Simulation summary

When the reaction O(g) → O(surface) on H-capped Ge(110) (H:Ge = 1:1 in the top layer) carrying 8.8 adsorbed O per nm² (1.36 nm² supercell) is calculated with rev-vdW-DF2//r²SCAN+rVV10 (remark: r2SCAN+rVV10 missed its lab check on metals), the average ΔE of reaction over the coverage range from zero to the present coverage is -5.80 eV.
We ran RPBE//r²SCAN+rVV10 on the reaction H(surface) + HF(g) → F(surface) + H2(g) on H-terminated 4H-SiC(000-1) (one H per top C) with 12.2 H per nm² replaced by F (0.98 nm² supercell) (remark: r2SCAN+rVV10 missed its lab check on metals; a rebuilt layer, which a real surface needn't reach; on the hexagonally stacked one of this polytype's two terraces) and found that its average ΔE of reaction over the coverage range from zero to the present coverage is 0.14 eV and its average ΔE of reaction over the coverage range from 9.2 per nm² to the present coverage is -0.94 eV.
When the reaction 1/2 H2(g) → H(surface) on initially bare Ag(111), after adsorbing 6.9 H per nm² (0.86 nm² cell) is calculated with RPBE//r²SCAN+rVV10 (remark: r2SCAN+rVV10 missed its lab check), the average ΔE of reaction over the coverage range from zero to the present coverage is 0.32 eV and the average ΔE of reaction over the coverage range from 4.6 per nm² to the present coverage is 0.31 eV.
We ran rev-vdW-DF2//r²SCAN+rVV10 on the reaction O(surface) + F2(g) → 2 F(surface) + 1/2 O2(g) on rearranged form of fluorinated α-Al2O3(1-102), with terminal F and bridging F, after replacing 1.6 O per nm² by 2 F each (1.22 nm² cell) (remark: not checked against measurements; a rebuilt layer, which a real surface needn't reach) and found that its average ΔE of reaction over the coverage range from zero to the present coverage is -4.71 eV.
We ran rev-vdW-DF2//r²SCAN+rVV10 on the reaction Cl(g) → Cl(surface) on Cl adsorbed on clean Ir(100), coverage 13.6 nm⁻² (1.18 nm² supercell) (remark: r2SCAN+rVV10 missed its lab check; a rebuilt layer, which a real surface needn't reach) and found that its average ΔE of reaction over the coverage range from zero to the present coverage is -2.79 eV.
We ran rev-vdW-DF2//r²SCAN+rVV10 on the reaction F(g) → F(surface) on initially bare W(100), after adsorbing 2.5 F per nm² (0.80 nm² cell) (remark: r2SCAN+rVV10 missed its lab check; r2SCAN+rVV10's magnetism here may be an artefact) and found that its average ΔE of reaction over the coverage range from zero to the present coverage is -5.67 eV.
We ran rev-vdW-DF2//r²SCAN+rVV10 on the reaction O(surface) + Br2(g) → 2 Br(surface) + 1/2 O2(g) on initially bare rutile GeO2(110), after replacing 0.9 O per nm² by 2 Br each (1.07 nm² cell) (remark: not checked against measurements; sensitive to the slab's thickness) and found that its average ΔE of reaction over the coverage range from zero to the present coverage is 0.38 eV.
We ran rev-vdW-DF2//r²SCAN+rVV10 on the reaction N(g) → N(surface) on N adsorbed on clean Ru(10-10), coverage 6.5 nm⁻² (0.92 nm² supercell) (remark: r2SCAN+rVV10 missed its lab check; r2SCAN+rVV10's magnetism here may be an artefact) and found that its average ΔE of reaction over the coverage range from zero to the present coverage is -5.84 eV.
We ran rev-vdW-DF2//r²SCAN+rVV10 on the reaction HBr(g) → HBr(surface, split or whole) on clean adatom/rest-atom reconstructed Si(111)-(2×2) after uptake of 5.9 HBr/nm² (1.53 nm² supercell) (remark: r2SCAN+rVV10 missed its lab check on metals; a rebuilt layer, which a real surface needn't reach) and found that its average ΔE of reaction over the coverage range from zero to the present coverage is -2.13 eV and its average ΔE of reaction over the coverage range from 3.9 per nm² to the present coverage is -1.21 eV.
We ran HSE06//r²SCAN+rVV10 on the reaction NH2(surface) + 1/2 Br2(g) → Br(surface) + 1/2 N2(g) + H2(g) on (0001)-oriented GaN with NH<sub>2</sub> (θ = 0.75) and NH<sub>3</sub> (θ = 0.25) on separate top Ga atoms, after Br-for-NH<sub>2</sub> substitution at an areal density of 8.6 × 10¹⁴ cm⁻² (1.05 nm² supercell) (remark: not checked against measurements; a rebuilt layer, which a real surface needn't reach; the polar slab has an unscreened field) and found that its average ΔE of reaction over the coverage range from zero to the present coverage is -0.07 eV.
We ran rev-vdW-DF2//r²SCAN+rVV10 on the reaction H(surface) + 1/2 Cl2(g) → Cl(surface) + 1/2 H2(g) on diamond(111), with one H on each top C atom, after replacing 4.6 H per nm² by Cl (0.88 nm² cell) (remark: r2SCAN+rVV10 missed its lab check on metals) and found that its average ΔE of reaction over the coverage range from zero to the present coverage is -0.28 eV.
When the reaction H(g) → H(surface) on bare rutile SnO<sub>2</sub>(110) after adsorption of 4.7 H per nm² (1.29 nm² supercell) is calculated with RPBE//r²SCAN+rVV10 (remark: not checked against measurements; a rebuilt layer, which a real surface needn't reach; electrons probably enter the slab's conduction band, so it's sensitive to the cell and method; sensitive to the slab's thickness), the average ΔE of reaction over the coverage range from zero to the present coverage is -3.05 eV.
We ran r²SCAN+rVV10 on the reaction 1/2 Cl2(g) → Cl(surface) on Cl adsorbed on clean Rh(100), coverage 0.9 nm⁻² (1.15 nm² supercell) (remark: this method missed its lab check; its electronic state is in doubt) and found that its average ΔE of reaction over the coverage range from zero to the present coverage is -2.75 eV.
When the reaction 1/2 S2(g) → S(surface) on S adsorbed on clean Al(100), coverage 3.1 nm⁻² (1.27 nm² supercell) is calculated with rev-vdW-DF2//r²SCAN+rVV10 (remark: r2SCAN+rVV10 missed its lab check; a rebuilt layer, which a real surface needn't reach), the average ΔE of reaction over the coverage range from zero to the present coverage is -2.63 eV and the average ΔE of reaction over the coverage range from 0.8 per nm² to the present coverage is -2.68 eV.
When the reaction HF(g) → HF(surface, split or whole) on rearranged form of fluorinated monoclinic HfO2(-111), with F, after adsorbing 1.5 HF per nm² (1.31 nm² cell) is calculated with rev-vdW-DF2//r²SCAN+rVV10 (remark: not checked against measurements; a rebuilt layer, which a real surface needn't reach), the average ΔE of reaction over the coverage range from zero to the present coverage is -1.21 eV and the average ΔE of reaction over the coverage range from 0.8 per nm² to the present coverage is -1.48 eV.
We ran r²SCAN+rVV10 on the reaction OH(surface) + 1/2 Cl2(g) → Cl(surface) + 1/2 O2(g) + 1/2 H2(g) on hydroxylated m-ZrO<sub>2</sub>(001) [7.5 bridging OH nm⁻², 0.9 OH nm⁻² → Cl] (1.07 nm² supercell) (remark: not checked against measurements) and found that its average ΔE of reaction over the coverage range from zero to the present coverage is 1.51 eV.
We ran rev-vdW-DF2//r²SCAN+rVV10 on the reaction HBr(g) → HBr(surface, split or whole) on (0001) face of low quartz (SiO<sub>2</sub>), initially adsorbate-free and closed by Si–O–Si linkages, with HBr adsorbed to an areal density of 3.5 nm⁻² (1.44 nm² supercell) (remark: not checked against measurements; a rebuilt layer, which a real surface needn't reach) and found that its average ΔE of reaction over the coverage range from 2.8 per nm² to the present coverage is -0.83 eV.
When the reaction O(surface) + 1/2 S2(g) → S(surface) + 1/2 O2(g) on initially bare rutile TiO2(110), after replacing 0.9 O per nm² by S (1.15 nm² supercell) is calculated with RPBE//r²SCAN+rVV10 (remark: not checked against measurements; sensitive to the slab's thickness), the average ΔE of reaction over the coverage range from zero to the present coverage is 2.38 eV.
When the reaction HBr(g) → Br(surface) + 1/2 H2(g) on initially clean InP(110) after adsorption of 2.7 Br atoms per nm² (1.47 nm² supercell) is calculated with RPBE//r²SCAN+rVV10 (remark: r2SCAN+rVV10 missed its lab check on metals; a rebuilt layer, which a real surface needn't reach), the average ΔE of reaction over the coverage range from zero to the present coverage is -0.85 eV.
When the reaction H2O(g) → O(surface) + H2(g) on initially bare ZrN(100), after adsorbing 9.5 O per nm² (0.84 nm² cell) is calculated with RPBE//r²SCAN+rVV10 (remark: not checked against measurements; a rebuilt layer, which a real surface needn't reach; the slab may be too thin), the average ΔE of reaction over the coverage range from zero to the present coverage is -1.23 eV.
When the reaction 1/2 O2(g) → O(surface) on O adsorbed on clean Pd(111), coverage 7.6 nm⁻² (0.79 nm² supercell) is calculated with RPBE//r²SCAN+rVV10 (remark: r2SCAN+rVV10 missed its lab check; a rebuilt layer, which a real surface needn't reach; its electronic state is in doubt; r2SCAN+rVV10's magnetism here may be an artefact), the average ΔE of reaction over the coverage range from zero to the present coverage is -0.54 eV and the average ΔE of reaction over the coverage range from 5.1 per nm² to the present coverage is -0.13 eV.
We ran RPBE//r²SCAN+rVV10 on the reaction O(g) → O(surface) on initially bare GaAs(110), after adsorbing 4.4 O per nm² (1.35 nm² cell) (remark: r2SCAN+rVV10 missed its lab check on metals; a rebuilt layer, which a real surface needn't reach) and found that its average ΔE of reaction over the coverage range from zero to the present coverage is -5.05 eV.
We ran r²SCAN+rVV10 on the reaction 1/2 H2(g) → H(surface) on H adsorbed on clean Au(100), coverage 23.8 nm⁻² (1.34 nm² supercell) (remark: this method missed its lab check; a rebuilt layer, which a real surface needn't reach) and found that its average ΔE of reaction over the coverage range from zero to the present coverage is 0.25 eV and its average ΔE of reaction over the coverage range from 17.8 per nm² to the present coverage is 0.48 eV.
We ran RPBE//r²SCAN+rVV10 on the reaction OH(surface) + 1/2 Br2(g) → Br(surface) + 1/2 O2(g) + 1/2 H2(g) on hydroxylated bixbyite Y<sub>2</sub>O<sub>3</sub>(111) (3.1 bridging OH nm⁻²) after exchange of 0.5 OH nm⁻² for Br (1.94 nm² supercell) (remark: not checked against measurements) and found that its average ΔE of reaction over the coverage range from zero to the present coverage is 0.87 eV.